Task: estimate the DFT-LDA result for Al2 As1 P1 (Pmc2_1).
Answer: computed minimum direct band gap 1.669 eV

Q: What does LAK give for Cd1 Mg1 Te2 (P-4m2)?
A: The computed Eg is 2.00 eV.

Task: estimate the r2SCAN meta-GGA result for As1 Li6 Sb1 (P4/nmm) (2/2 SL).
Answer: heat of formation -0.78 eV per atom

Q: What does DFT (PBEsol) give for Ag1 Co2 Ni3 (P4/mmm)?
A: The total magnetic moment per atom is 0.87 Bohr magnetons per atom.

Q: What does DFT (PBEsol) give for Li3 Lu2 Pb3 Pt3 Sc1 (Imm2)?
A: The computed minimum direct band gap is 0.309 eV.

Q: What does HSEsol give for N1 Zr2 (I4_1/amd)?
A: The electronic DOS in a window of about ±0.2 eV centered on the Fermi energy is 0.296 states/eV per atom.

Q: What does r2SCAN+D3(BJ) give for O3 Sc1 Y1 (P6_3/mmc)?
A: The heat of formation is -3.89 eV per atom.

Task: estimate the MS2 result for Ag2 Au1 In1 (P4/mmm).
Answer: electronic DOS in a window of about ±0.2 eV centered on the Fermi energy 0.263 states/eV per atom

Q: What does DFT-LDA give for As4 Hf1 Pt4 Ti2 (I-42m)?
A: The computed minimum direct band gap is 0.530 eV.

Task: estimate the optB86b-vdW+SOC result for Ba2 Fe1 O6 Ti1 (Fm-3m).
Answer: electronic DOS in a window of about ±0.2 eV centered on the Fermi energy 0.349 states/eV per atom, maximum site-projected spin moment 2.761 Bohr magnetons and largest magnitude of the atomic orbital moment μL 0.026 Bohr magnetons

Q: What does DFT (PBEsol) give for Al1 C1 W1 Zr1 (P-3m1) (remark: doubtful)?
A: The λe-ph is 0.369.

Task: estimate the WC result for Ca1 La1 Pt1 Rh1 (Amm2) (remark: doubtful: it includes the strain energy of another functional's geometry).
Answer: heat of formation -0.78 eV per atom

Task: estimate the DFT (PBEsol) result for anti-NiAs-type NbN ((11-20) plane strained biaxially by +1%, remaining dimensions unchanged).
Answer: computed Eg 0.00 eV
As measured, unstrained NbN (phase not stated) has a band gap of 0 eV (a metal, no gap).

Task: estimate the HSE06+D3(BJ) result for HfW3S6Te2 (P3m1).
Answer: computed Eg 0.00 eV

Task: estimate the PET-MAD-S 1.6 (machine-learned potential) result for As2 S1 Sc3 (Immm).
Answer: cell volume per atom 19.6 Å³/atom

Q: What does HSE06 hybrid DFT give for PdCo2InSb (P3m1)?
A: The cell volume per atom is 16.1 Å³/atom.

Task: estimate the AM05 result for TaAu2Cu (P4/mmm).
Answer: heat of formation -0.08 eV per atom

Q: What does LDA (VWN) give for Cs1 Li1 Se1 (P4/nmm) (remark: doubtful)?
A: The CBM effective mass is 0.61 m₀.

Task: estimate the HSE06 hybrid DFT result for Pb1 Te4 Zn3 (R3m).
Answer: cell volume per atom 32.8 Å³/atom

Q: What does HSE06 hybrid DFT give for Cu2 O3 Pb1 (Cmmm) (remark: without LO-TO splitting)?
A: The highest Γ-point phonon frequency is 582 cm-1.

Q: What does HSE06 hybrid DFT give for Al1 Ca1 Rh1 Si2 (I-4m2)?
A: The heat of formation is -0.75 eV per atom.

Q: What does r2SCAN meta-GGA give for BaCrNiAs2 (I-4m2) (remark: doubtful)?
A: The cell volume per atom is 21.1 Å³/atom.

Q: What does HSE06+D3(BJ) give for Ba1 Bi2 O4 (C2/m) (+2.4% equibiaxial strain in (100))?
A: The computed Eg is 3.64 eV.

Task: estimate the r2SCAN meta-GGA result for K1 Sc1 Se1 Te1 (R3m).
Answer: cell volume per atom 29.2 Å³/atom